Computed values

At the transition-state theory on r2SCAN+rVV10 (no better than guessing on published processes) level, the initial uptake of SiH4 with no inhibitor on bare Si(100), with buckled dimers (p(2×2)) versus methylated amorphous SiO2 (a model of SiOCH), with 2.8 Si-CH3 and 1.4 OH per nm² (precursor partial pressure 10 Pa) (remark: this method missed its lab check on sticking probabilities; first steps on ideal surfaces, not a film's selectivity; one patch of a glass that a learned potential made; the slab may have a lower form; this approach missed its lab check on selectivity) shows a log10 of the uptake-rate selectivity for bare Si over SiOCH at 400 °C of 10.6, a log10 of the uptake-rate selectivity for bare Si over SiOCH at 500 °C of 9.2 and a log10 of the uptake-rate selectivity for bare Si over SiOCH at 600 °C of 7.3.